Task: estimate the HSE06 result for TlHfSe2Cl (001) (P21/m) (t_film = 8.5 Å).
Answer: CBM depth below vacuum 4.23 eV

Task: estimate the CHGNet 0.3.0 (machine-learned potential) result for YSeO3F (P21/m).
Answer: average volume per atom 16.8 Å³/atom

Q: What does GGA-PBEsol give for Ti2NiAs (P-1) (remark: doubtful: it relaxed to a cell whose proportions differ from the given one's by over 8%)?
A: The density of states within about 0.4 eV of the Fermi energy is 0.861 states/eV per atom.

Task: estimate the GGA-PBEsol result for Ag substituting for Au (site 2 of 5) in Au14ZnIn (P4/mmm) (1 in 28).
Answer: density of states within about 0.4 eV of the Fermi energy 0.318 states/eV per atom